- AlRu5Sc4 in #123: r2SCAN meta-GGA scandium 3d occupation number per atom 1.8, centroid of the occupied Sc 3d PDOS (EF = 0) -1.84 eV, ruthenium 4d occupation number per atom 7.6, centroid of the occupied Ru 4d PDOS (EF = 0) -1.74 eV, aluminum 3p occupation number per atom 2.0, centroid of the occupied Al 3p PDOS (EF = 0) -3.20 eV
- C6H8O6 in #4: r2SCAN meta-GGA r²SCAN bandgap excluding SOC 4.86 eV